Simulation summary

## process TiCl₃(g) + e⁻ → TiCl₂(g) + Cl⁺(g) + 2e⁻
r2SCAN-D4//ωB97X-D3(BJ) results
remark: not checked against measurements
Eth (thermochemical, 0 K): 17.72 eV

## H-capped Si(111) surface, one H per top-layer Si atom, reaction Si-H* + HfCl4 → Si-HfCl3* + HCl (ligand exchange on a hydrogen-ended surface), surface supercell of 1.15 nm²
r2SCAN+rVV10 results
d(Hf-Si) of the new bond, product: 2.69 Å